{"formula": "dehydrated amorphous SiO2 surface exposing strained silicon atoms and bearing 1.4 free OH groups per square nanometer", "case": "O atom (bonded to C, and to Si of the surface) of intact adsorbed acetone, coverage 0.69 per nm²", "xc": "r2SCAN ΔSCF on r2SCAN+rVV10 geometries", "remark": "not checked against measurements; one small patch, and a learned potential made the glass; the surface is metastable, as it has a lower form; at best metastable, as a reacted form is lower; less sure, as electrons probably drifted into a level that the hole pulls down", "core-level O 1s binding-energy shift (relative to O bonded to C in gaseous acetone) [eV]": 2.55, "final-state (screening) part of the O 1s shift (relative to O bonded to C in gaseous acetone) [eV]": -1.05}
{"formula": "InGaZnO4 in the amorphous phase", "case": "O atom (neighbours Ga at 2.05 Å (which has 6 O), In at 2.11 Å (6 O), In at 2.15 Å (3 O), In at 2.25 Å (5 O); 2.14 Å from the defect) at an O vacancy (charge 0; the missing O was bonded to 3 In and 1 Ga; nearest metals In at 1.7 Å, In at 2.2 Å, Ga at 2.2 Å, In at 2.3 Å and Ga at 3.5 Å)", "xc": "HSE06 ΔSCF on r2SCAN geometries", "remark": "not checked against measurements; a learned potential made the glass; it may ionize in a larger cell", "O 1s core-level shift (CLS) from the mean O binding energy in the pristine film [eV]": -0.49}
{"formula": "amorphous In-Ga-Zn oxide (In:Ga:Zn = 2:1:3)", "case": "O atom (neighbours Ga at 2.01 Å (which has 4 O), Ga at 2.01 Å (4 O), Zn at 2.06 Å (4 O), Zn at 2.14 Å (4 O); 2.21 Å from the defect) at an O vacancy (charge +2; the missing O was bonded to 1 In, 1 Ga and 2 Zn; nearest metals Zn at 2.1 Å, Zn at 2.2 Å, In at 2.4 Å, Ga at 2.5 Å and In at 3.0 Å)", "xc": "HSE06 ΔSCF on r2SCAN geometries", "remark": "not checked against measurements; a learned potential made the glass; without the cell's charged background, about 0.2 eV higher per unit of positive charge", "O 1s core-level shift (CLS) from the mean O binding energy in the pristine film [eV]": 1.23}
{"formula": "amorphous multicomponent oxide with In, Ga and Zn cations in a mole ratio of 3:1:1", "case": "O atom (neighbours Zn at 1.99 Å (which has 3 O), In at 2.07 Å (6 O), In at 2.19 Å (6 O), In at 2.47 Å (7 O); 2.87 Å from the defect) at interstitial H (charge -1; as H on metal; nearest metals Zn at 1.6 Å, Zn at 1.7 Å, In at 2.6 Å, In at 2.7 Å and In at 3.5 Å)", "xc": "HSE06 ΔSCF on r2SCAN geometries", "remark": "not checked against measurements; a learned potential made the glass; usually not the lowest form at this charge; includes a lasting rearrangement of the glass; without the cell's charged background, about 0.2 eV higher per unit of positive charge", "O 1s core-level shift (CLS) from the mean O binding energy in the pristine film [eV]": -0.62}
{"formula": "clean (110) surface of NiAl", "case": "O atom (bonded to H and C) of intact adsorbed acetic acid, coverage 1.08 per nm²", "xc": "RPBE ΔSCF on r2SCAN+rVV10 geometries", "remark": "not checked against measurements; at best metastable, as a reacted form is lower", "O 1s CLS with the bare substrate's work function added, vs. gaseous AcOH (O site bonded to H and C) [eV]": -1.84}
{"formula": "Si(001) with an overlayer of SiO2 (model 3)", "case": "O atom (bonded to 2 Si at 1.65 Å with an angle of 129°; 2.7 Å from the defect's centre; 1.0 Å into the Si from the interface) at a Si dangling bond (backed by three Si, a centre of the Pb family) with added OH (charge 0; 0.3 Å into the Si from the interface) in a stack", "xc": "HSE06 ΔSCF", "remark": "atoms' shifts narrowly missed their lab check; one small model of the interface; includes a wider rearrangement of the stack; atoms move off their sites; includes this model's interface dipole", "ΔBE(O 1s) vs. the interior mean of defect-free amorphous SiO2 [eV]": -1.16}
{"formula": "silicon (100) surface in the 2×1 reconstruction with one hydrogen atom bonded to each dimer atom", "case": "O atom (in Cl2HMoO; bonded to Mo) of reacted MoO2Cl2 (split into Cl2HMoO (with H from the slab, on Si) and O (on Si)), coverage 0.85 per nm²", "xc": "r2SCAN ΔSCF on r2SCAN+rVV10 geometries", "remark": "not checked against measurements; other products may be lower; less sure, as electrons probably drifted into a level that the hole pulls down", "O 1s BE shift (reference: O attached to Mo in MoO2Cl2 vapor) [eV]": -2.56, "screening term in ΔEB(O 1s) relative to Mo-bound O in MoO2Cl2(g) [eV]": -2.51}
{"formula": "monoclinic hafnium(IV) oxide", "case": "O interstitial paired with Sn at the Hf position (O_i–Sn_Hf), charge +2, atom: O with 2 O at 1.46 to 1.51 Å and 2 Hf at 2.26 to 2.60 Å, part of the defect", "xc": "PBEsol ΔSCF on r2SCAN geometries", "remark": "such values missed their lab check; less sure, as charge may have moved towards the hole", "O 1s core-level shift with respect to the site-averaged pristine bulk value [eV]": 5.17}
{"formula": "HfO2 on SiO2 (both amorphous)", "case": "O atom (bonded to 1 Si at 1.62 Å and 1 Hf at 1.97 Å with an angle of 132°; 2.4 Å from the defect's centre; 1.5 Å into the amorphous SiO2 from the interface) at interstitial H (charge -1; 2.3 Å into the amorphous SiO2 from the interface) in a stack", "xc": "HSE06 ΔSCF", "remark": "atoms' shifts narrowly missed their lab check; one small model of the interface", "O 1s core-level shift relative to the same atom in the defect-free structure [eV]": -2.34}
{"formula": "Al2O3 on the cation-terminated In0.5Ga0.5As(001) surface", "case": "O atom (bonded to 3 Al at 1.75 to 1.98 Å; 2.6 Å from the defect's centre; 5.8 Å into the amorphous Al2O3 from the interface) at an O vacancy (charge 0; 4.5 Å into the amorphous Al2O3 from the interface) in a stack", "xc": "PBEsol ΔSCF on HSE06 geometries", "remark": "atoms' shifts narrowly missed their lab check; one small model of the interface; the alloy is an ordered stand-in", "O 1s core-level shift relative to the same atom in the defect-free structure [eV]": -0.29, "O 1s core-level shift in the initial-state approximation, with respect to the same atom in the absence of the defect [eV]": 0.08, "O 1s ΔBE, final-state part (with defect minus without, same atom) [eV]": -0.37}
{"formula": "amorphous HfO2 on amorphous Al2O3", "case": "O atom (bonded to 1 Al at 1.70 Å and 1 Hf at 1.90 Å with an angle of 148°; 5.2 Å from the defect's centre; 0.6 Å into the amorphous Al2O3 from the interface) at interstitial H (charge -1; 0.1 Å into the amorphous HfO2 from the interface) in a stack", "xc": "r2SCAN ΔSCF on HSE06 geometries", "remark": "atoms' shifts narrowly missed their lab check; one small model of the interface; includes a wider rearrangement of the stack; the band offset between the layers probably has the wrong sign", "ΔBE(O 1s) vs. the interior mean of defect-free amorphous HfO2 [eV]": 0.07}
{"formula": "HfO2 on Ge(001)", "case": "O atom (bonded to 1 Ge at 1.74 Å and 2 Hf at 2.18 to 2.20 Å; 1.1 Å into the amorphous HfO2 from the interface) in a stack", "xc": "PBEsol ΔSCF on HSE06 geometries", "remark": "atoms' shifts narrowly missed their lab check; one small model of the interface", "ΔEB(O 1s) referenced to the average line position inside the a-HfO2 layer [eV]": 0.67, "initial-state component of the oxygen 1s chemical shift from the mean peak position inside the amorphous HfO2 [eV]": 0.91, "final-state term of ΔEB(O 1s) relative to the mean line inside the a-HfO2 [eV]": -0.24}
{"formula": "a-Ga-Zn-O (cation ratio Ga:Zn = 5:1)", "case": "hydroxyl's O at interstitial H (charge -1; with two electrons trapped on metals)", "xc": "r2SCAN ΔSCF", "remark": "a learned potential made the glass; without the cell's charged background, about 0.2 eV higher per unit of positive charge; some sites may ionize in a larger cell; some sites include a lasting rearrangement of the glass; most sites are probably less stable than at charge +1", "ΔEB(O 1s) relative to the O average in the defect-free film (mean of 8 sites) [eV]": 0.97, "O 1s chemical shift with respect to the average O 1s binding energy in the defect-free film, lowest of 8 sites [eV]": -0.14, "maximum ΔEB(O 1s) over 8 sites, referenced to the mean for O in the defect-free film [eV]": 1.69, "avg. ΔBE(O 1s) (4 sites bonded to 2 Ga, vs. mean O BE of the defect-free film) [eV]": 1.30, "average O 1s BE shift for the 3 sites with 1 Ga and 1 Zn nearest neighbors (vs. the O mean in the defect-free film) [eV]": 0.29}
{"formula": "a-HfO2/a-SiO2 between TiN(001) electrodes with 1.7 extra O atoms per nm²", "case": "O atom (bonded to 2 Si at 1.59 to 1.64 Å with an angle of 143°; 3.4 Å into the amorphous SiO2 from the electrode's outer plane) in a stack", "xc": "PBEsol ΔSCF on r2SCAN geometries", "remark": "atoms' shifts narrowly missed their lab check; one small model of the interface; the shift's zero is unsure by a few tenths of an eV; includes this model's interface dipole", "O 1s peak shift toward higher binding energy from the average position in a-HfO2 at 3 to 5.5 Å from the metal surface [eV]": 1.11, "initial-state shift of the oxygen 1s binding energy from its average in the amorphous HfO2 at distances of 3 to 5.5 Å from the metal [eV]": -0.28, "final-state term of ΔEB(O 1s) relative to the mean line 3–5.5 Å from the metal in a-HfO2 [eV]": 1.39}
{"formula": "amorphous multicomponent oxide with In, Ga and Zn cations in a mole ratio of 1:3:6", "case": "O atom (neighbours Ga at 1.81 Å (which has 4 O), Zn at 2.03 Å (5 O), Zn at 2.03 Å (5 O), In at 2.49 Å (6 O)), defect-free, quenched sample 4", "xc": "r2SCAN ΔSCF", "remark": "not checked against measurements; a learned potential made the glass", "O 1s core-level shift (CLS) from the mean O binding energy in the pristine film [eV]": -0.24}
{"formula": "metal-insulator-metal stack (amorphous HfO2, TaN(001) electrodes, O excess of 4.8 atoms/nm²)", "case": "O atom (bonded to 4 Hf at 2.06 to 2.56 Å; 3.8 Å into the amorphous HfO2 from the electrode's outer plane) in a stack", "xc": "r2SCAN ΔSCF", "remark": "atoms' shifts narrowly missed their lab check; one small model of the interface; the stack has a lower, rebuilt form; the shift's zero is unsure by a few tenths of an eV", "O 1s peak shift toward higher binding energy from the average position in a-HfO2 at 3 to 5.5 Å from the metal surface [eV]": 0.34}
{"formula": "alpha-aluminum(III) oxide", "case": "Y at the Al position (Y_Al), charge 0, atom: O with 4 Al at 1.87 to 2.05 Å, 3.1 Å from the defect", "xc": "PBEsol ΔSCF on r2SCAN geometries", "remark": "such values missed their lab check", "O 1s core-level shift (CLS) referenced to the ideal bulk crystal [eV]": 0.04}
{"formula": "TiN(001)/HfO2(010)/TiN(001) heterostructure with HfO2 in the monoclinic phase", "case": "O atom (bonded to 3 Hf at 2.06 to 2.25 Å and 1 La at 2.38 Å; bonded to the added La; 4.4 Å into the monoclinic HfO2(010) from the electrode's outer plane) at La on Hf's site (2.8 Å into the monoclinic HfO2(010) from the electrode's outer plane) in a stack", "xc": "r2SCAN ΔSCF", "remark": "atoms' shifts narrowly missed their lab check; one small model of the interface; the stack has a lower, rebuilt form; the shift's zero is unsure by a few tenths of an eV", "ΔBE(O 1s) vs. the defect-free m-HfO2(010) mean at 3–5.5 Å from the metal [eV]": -0.10}
{"formula": "amorphous multicomponent oxide with In, Ga and Zn cations in a mole ratio of 4:2:3", "case": "random atom, defect-free", "xc": "HSE06 ΔSCF on r2SCAN geometries", "remark": "not checked against measurements; a learned potential made the glass", "average O 1s BE shift for the 4 sites with 2 In and 1 Zn nearest neighbors (vs. the O mean in the defect-free film) [eV]": -0.19, "average O 1s BE shift for the 3 sites with 2 In and 2 Zn nearest neighbors (vs. the O mean in the defect-free film) [eV]": -0.41, "average O 1s BE shift for the 5 sites with 3 In and 1 Zn nearest neighbors (vs. the O mean in the defect-free film) [eV]": -0.16, "average O 1s BE shift for the 7 sites with 1 In and 2 Ga nearest neighbors (vs. the O mean in the defect-free film) [eV]": 0.09, "average O 1s binding energy shift of the 9 O atoms coordinated by 1 In, 1 Ga and 1 Zn, with respect to the O average in the defect-free film [eV]": -0.01, "ΔEB(Zn 2p) relative to the Zn average in the defect-free film (mean of 12 sites) [eV]": 0.13}
{"formula": "Al2O3 on InGaZn4O7 (both amorphous)", "case": "O atom (bonded to 1 Si at 1.65 Å, 1 Ga at 1.90 Å and 1 Zn at 2.17 Å; bonded to the added Si; 3.9 Å into the amorphous InGaZn4O7 from the interface) at Si on Zn's site with added H (charge +1; 2.6 Å into the amorphous InGaZn4O7 from the interface) in a stack", "xc": "r2SCAN ΔSCF on HSE06 geometries", "remark": "atoms' shifts narrowly missed their lab check; one small model of the interface; includes a wider rearrangement of the stack", "ΔBE(O 1s) vs. the interior mean of defect-free amorphous InGaZn4O7 [eV]": 1.98}
{"formula": "In2O3 in the amorphous phase", "case": "O atom (neighbours In at 2.07 Å (which has 4 O), In at 2.11 Å (5 O), In at 2.16 Å (6 O); 2.58 Å from the defect) at an O vacancy (charge 0; the missing O was bonded to 3 In; nearest metals In at 1.7 Å, In at 2.1 Å, In at 2.3 Å, In at 3.3 Å and In at 4.0 Å)", "xc": "HSE06 ΔSCF on r2SCAN geometries", "remark": "not checked against measurements; a learned potential made the glass; the structure isn't a minimum in HSE06; it may ionize in a larger cell", "O 1s core-level shift (CLS) from the mean O binding energy in the pristine film [eV]": -0.19}
{"formula": "o-Hf0.5Zr0.5O2(100) on a-SiO2", "case": "O atom (bonded to 1 Si at 1.61 Å and 1 Hf at 2.12 Å with an angle of 126°; 0.7 Å into the amorphous SiO2 from the interface) in a stack", "xc": "PBEsol ΔSCF on HSE06 geometries", "remark": "atoms' shifts narrowly missed their lab check; one small model of the interface; the alloy is an ordered stand-in; includes this model's interface dipole", "O 1s photoelectron peak shift in binding energy, zeroed at the mean line within the orthorhombic Hf0.5Zr0.5O2 film [eV]": -0.28, "initial-state part of the O 1s shift (relative to the mean line inside the orthorhombic Hf0.5Zr0.5O2) [eV]": -0.94, "final-state (screening) part of the O 1s shift (relative to the mean line inside the orthorhombic Hf0.5Zr0.5O2) [eV]": 0.66}
{"formula": "magnesium monoxide", "sg": "Fm-3m, cubic", "case": "Al at the Mg position (Al_Mg), charge +1, atom: O with 1 Al at 1.97 Å and 5 Mg at 2.11 to 2.26 Å, 2.0 Å from the defect", "xc": "r2SCAN ΔSCF", "remark": "such values missed their lab check", "O 1s core-level shift (CLS) referenced to the ideal bulk crystal [eV]": 0.76, "O 1s initial-state CLS vs. defect-free bulk [eV]": 0.80, "final-state term of the O 1s CLS (referenced to the defect-free bulk) [eV]": -0.04}
{"formula": "amorphous multicomponent oxide with In, Ga and Zn cations in a mole ratio of 2:1:2", "case": "O atom (neighbours Zn at 1.96 Å (which has 4 O), In at 2.08 Å (5 O), In at 2.09 Å (6 O); 3.01 Å from the defect) at an O vacancy (charge 0; the missing O was bonded to 1 In and 2 Ga; nearest metals Ga at 1.6 Å, Ga at 1.6 Å, In at 2.7 Å, Ga at 3.2 Å and Zn at 3.3 Å)", "xc": "HSE06 ΔSCF on r2SCAN geometries", "remark": "not checked against measurements; a learned potential made the glass", "O 1s core-level shift (CLS) from the mean O binding energy in the pristine film [eV]": -0.50}
{"formula": "Al2O3 on SiO2 (both amorphous)", "case": "O atom (bonded to 1 H at 0.98 Å and 2 Al at 1.80 to 1.81 Å; bonded to the added H; 0.5 Å into the amorphous SiO2 from the interface) at interstitial H (charge +1; 1.5 Å into the amorphous SiO2 from the interface) in a stack", "xc": "r2SCAN ΔSCF on HSE06 geometries", "remark": "atoms' shifts narrowly missed their lab check; one small model of the interface; includes a wider rearrangement of the stack", "O 1s core-level shift relative to the same atom in the defect-free structure [eV]": 1.86}
{"formula": "amorphous multicomponent oxide with In, Ga and Zn cations in a mole ratio of 2:1:1", "case": "O atom (of a hydroxyl; neighbours Ga at 1.89 Å (which has 4 O), In at 2.22 Å (6 O); H at 0.966 Å; 0.97 Å from the defect) at interstitial H (charge +1; as a hydroxyl; nearest metals Ga at 2.5 Å, In at 2.7 Å, In at 3.0 Å, In at 3.3 Å and Zn at 3.5 Å)", "xc": "LAK ΔSCF on r2SCAN geometries", "remark": "a learned potential made the glass; without the cell's charged background, about 0.2 eV higher per unit of positive charge", "O 1s core-level shift (CLS) from the mean O binding energy in the pristine film [eV]": 2.44}
{"formula": "β-gallium sesquioxide", "sg": "C2/m, monoclinic", "case": "Sb at the Ga position (Sb_Ga), charge +2, on the Ga site with 6 O at 1.94 to 2.07 Å, atom: O with 2 Ga at 1.89 to 2.03 Å and 1 Sb at 1.97 Å, 2.0 Å from the defect", "xc": "PBEsol ΔSCF on r2SCAN geometries", "remark": "such values missed their lab check", "ΔEB(O 1s) relative to the same site in the perfect lattice [eV]": 1.48, "O 1s core-level shift with respect to the site-averaged pristine bulk value [eV]": 1.26}
{"formula": "amorphous In-Ga-Zn oxide (In:Ga:Zn = 5:1:6)", "case": "O atom (neighbours Ga at 2.03 Å (which has 5 O), Zn at 2.07 Å (4 O), In at 2.13 Å (6 O), In at 2.25 Å (5 O); 2.52 Å from the defect) at an O vacancy holding two H (charge 0; as two H on metals; the missing O was bonded to 2 In and 1 Ga; nearest metals Ga at 1.8 Å, In at 2.1 Å, Zn at 3.0 Å, In at 3.2 Å and Zn at 3.4 Å)", "xc": "LAK ΔSCF on r2SCAN geometries", "remark": "not checked against measurements; a learned potential made the glass; includes a lasting rearrangement of the glass", "O 1s core-level shift (CLS) from the mean O binding energy in the pristine film [eV]": -0.46}
{"formula": "adsorbate-free Co (0001) facet", "case": "O atom (in Cl2MoO; bonded to Mo, and to 2 Co of the surface) of reacted MoOCl4 (split into Cl2MoO (on Co) and 2 × Cl (on Co)), coverage 1.19 per nm²", "xc": "PBEsol ΔSCF on r2SCAN+rVV10 geometries", "remark": "not checked against measurements; other products may be lower", "O 1s binding energy plus the adsorbate-free surface's work function minus the 1s binding energy of O bonded to Mo in gaseous MoOCl4 [eV]": -3.11}
{"formula": "a-In-Ga-O (cation ratio In:Ga = 1:1)", "case": "hydroxyl's O at an O vacancy holding two H (charge +2)", "xc": "HSE06 ΔSCF on r2SCAN geometries", "remark": "a learned potential made the glass; without the cell's charged background, about 0.2 eV higher per unit of positive charge; some sites aren't minima in HSE06", "ΔEB(O 1s) relative to the O average in the defect-free film (mean of 4 sites) [eV]": 1.54, "O 1s chemical shift with respect to the average O 1s binding energy in the defect-free film, lowest of 4 sites [eV]": 1.39, "maximum ΔEB(O 1s) over 4 sites, referenced to the mean for O in the defect-free film [eV]": 1.67}
{"formula": "amorphous In-Ga-Zn oxide (In:Ga:Zn = 1:3:2)", "case": "O atom (of a hydroxyl; neighbours Ga at 1.90 Å (which has 4 O), Ga at 1.96 Å (4 O); H at 0.995 Å; 0.99 Å from the defect) at an O vacancy holding two H (charge +2; as one H on metal and a hydroxyl; the missing O was bonded to 2 In and 1 Ga; nearest metals Ga at 1.9 Å, In at 2.1 Å, In at 2.2 Å, Ga at 3.2 Å and Ga at 3.2 Å)", "xc": "r2SCAN ΔSCF", "remark": "a learned potential made the glass; without the cell's charged background, about 0.2 eV higher per unit of positive charge", "O 1s core-level shift (CLS) from the mean O binding energy in the pristine film [eV]": 1.47}
{"formula": "amorphous multicomponent oxide with In, Ga and Zn cations in a mole ratio of 2:2:1", "case": "O atom (neighbours Zn at 1.93 Å (which has 4 O), Zn at 1.96 Å (4 O), In at 2.05 Å (6 O); 2.9 Å from the defect) at interstitial H (charge -1; as H on metal; nearest metals In at 1.8 Å, Ga at 2.7 Å, In at 2.9 Å, Ga at 3.3 Å and Ga at 3.7 Å)", "xc": "r2SCAN ΔSCF", "remark": "not checked against measurements; a learned potential made the glass; usually not the lowest form at this charge; includes a lasting rearrangement of the glass; without the cell's charged background, about 0.2 eV higher per unit of positive charge", "O 1s core-level shift (CLS) from the mean O binding energy in the pristine film [eV]": -0.70}